Ba/Ta co-doped tetragonal HfO2 (P42/nmc) with 3.12% Ba and 6.25% Ta on the cation sites, stress-free, one quasi-random Hf29Ta2BaO64 cell by r²SCAN+rVV10 (remark: this method missed its lab check; the tetragonal cell is distorted, and is tetragonal only on average) -> mean static permittivity (at fixed strain) 29.5, lowest principal static permittivity (at fixed strain) 23.0, middle principal static permittivity (at fixed strain) 30.6, highest principal static permittivity (at fixed strain) 34.8
(La, Al) co-substituted perovskite BaTiO3 (3 La on Ba sites and 3 Al on Ti sites per 8 formula units), one quasi-random cell, stress-free, space group Cm, pseudocubic axes a ≤ b ≤ c, single domain at 0 K and fixed strain by PBEsol (remark: the same calculation in r2SCAN+rVV10 missed its lab check; a very soft mode makes the permittivity uncertain along one axis; functionals disagree over twofold along one direction; the cell is polar, so this may be a frozen ferroelectric's response) -> mean static permittivity 274, static permittivity along a 68.2, static permittivity along b 376, static permittivity along c 376
(Ti, Li)-codoped rock-salt MgO (2 Ti and 4 Li replacing Mg, 16 formula units), lowest arrangement found, stress-free, space group C2/m, pseudocubic axes a ≤ b ≤ c, single domain at 0 K and fixed strain by r²SCAN+rVV10 with PBEsol's Born charges and ε∞ (remark: this method missed its lab check; r2SCAN+rVV10 misses the rise in permittivity seen in real (Be,Mg)O films) -> mean static permittivity 14.4, static permittivity along a 14.1, static permittivity along b 14.1, static permittivity along c 15.0
polar orthorhombic (Pca21) Hf0.25Zr0.75O2 with Mg on 3.12% of the cation sites and compensating vacancies on 1.56% of the O sites, stress-free, one quasi-random Zr24Hf7MgO63 cell by HSE06 -> mean static permittivity (at fixed strain) 23.7, static permittivity along the long axis a (at fixed strain) 20.1, static permittivity along b (at fixed strain) 25.2, static permittivity along the polar axis c (at fixed strain) 25.9